- iron (Fm-3m, No. 225): r²SCAN (remark: doubtful) bulk modulus K 319 GPa; vs measured: Fe (α (bcc), Im-3m): bulk modulus = 167 GPa (300 K)
- dhcp palladium, started as P63/mmc: PET-OMAD-S (machine-learned potential) bulk modulus K 198 GPa; vs measured: Pd (fcc, Fm-3m): bulk modulus = 184 GPa